First-principles data

With r2SCAN+U+rVV10, we obtain for dicesium manganese tetrachloride (P2$_1$/m, #11) a mean local plus induced spin moment per Mn atom of 5 μB.

Calculations on ordered Hf$_{0.5}$Ti$_{0.5}$Nb (F$\bar{4}$3m, #216) with r²SCAN yield a mean local plus induced spin moment per Ti atom of 2.14 μB.

Calculations on Tl5FeBr8 (I-4) with r2SCAN+U+rVV10 yield a mean local plus induced spin moment per Fe atom of 5 μB.

Calculations on YCu3Ni4O12 (Im-3) with r²SCAN yield a mean local plus induced spin moment per Ni atom of 1 μB.

With r²SCAN, we obtain for YCoSi (Pnma, #62) a mean local plus induced spin moment per Co atom of 0.82 μB.

Calculations on Ba$_2$BiRhO$_6$ (Fm$\bar{3}$m, #225) with r²SCAN yield a mean local plus induced spin moment per Rh atom of 1.94 μB.

Calculations on Sc$_2$Mg$_3$Zn$_2$ (Cmmm, #65) with r²SCAN yield a mean local plus induced spin moment per Sc atom of 0.53 μB.

Calculations on MnNbO$_4$ (I$\bar{4}$m2, #119) with r²SCAN yield a mean local plus induced spin moment per Mn atom of 3.99 μB.

Calculations on Rb$_2$U$_3$MoO$_{12}$ (C2/m, #12) with r2SCAN+U yield a mean local plus induced spin moment per Mo atom of 2 μB.

Calculations on Pb$_2$CrCl$_6$ (P2$_1$/c, #14) with r2SCAN+U+rVV10 yield a mean local plus induced spin moment per Cr atom of 4 μB.

Calculations on BiNiPtO$_6$ (P4$_2$nm, #102) with r2SCAN+U yield a mean local plus induced spin moment per Ni atom of 2.6 μB and a mean local plus induced spin moment per Pt atom of 0.40 μB.

Calculations on C$_2$H$_6$MnO$_6$P$_2$ (P$\bar{1}$, #2) with r2SCAN+rVV10 yield a mean local plus induced spin moment per Mn atom of 5 μB.

With r²SCAN, we obtain for Y$_2$VGa$_6$ (P$\bar{3}$m1, #164) a mean local plus induced spin moment per V atom of 2.3 μB.

With r2SCAN+U, we obtain for MnWO4 (Cmcm) a mean local plus induced spin moment per Mn atom of 5 μB.

Calculations on CuNi$_2$(PO$_4$)$_2$ (P2$_1$/c, #14) with r2SCAN+U yield a mean local plus induced spin moment per Cu atom of 1 μB and a mean local plus induced spin moment per Ni atom of 2 μB.

Calculations on C6H8FeKN3O10 (P2/c) with r2SCAN+U+rVV10 yield a mean local plus induced spin moment per Fe atom of 4 μB.

With r²SCAN, we obtain for Ta$_4$FeAs (P4/mcc, #124) a mean local plus induced spin moment per Fe atom of 0.16 μB.

With r²SCAN, we obtain for PdHfF$_6$ (Fm$\bar{3}$m, #225) a mean local plus induced spin moment per Pd atom of 2 μB.

With r²SCAN, we obtain for VPd$_5$ (Cmmm, #65) a mean local plus induced spin moment per V atom of 1.44 μB.

With r²SCAN, we obtain for InAlRuO$_6$ (P$\bar{3}$1c, #163) a mean local plus induced spin moment per Ru atom of 1.99 μB.

With r²SCAN, we obtain for LaScSb (P4/nmm, #129) a mean local plus induced spin moment per Sc atom of 0.97 μB.

With r²SCAN, we obtain for NaCrVSe$_4$ (Pm, #6) a mean local plus induced spin moment per Cr atom of 2.6 μB and a mean local plus induced spin moment per V atom of 1.4 μB.

Calculations on V$_2$RhPd (P4/mmm, #123) with r²SCAN (remark: With all its spins parallel, the crystal lies 33 meV per spin above this order in r2SCAN, which is far less than in the model. So its spins don't follow the model, and none of these values can be relied on) yield a mean local plus induced spin moment per V atom of 0.99 μB.

Calculations on NiAsO2 (R-3m) with r²SCAN yield a mean local plus induced spin moment per Ni atom of 1.71 μB.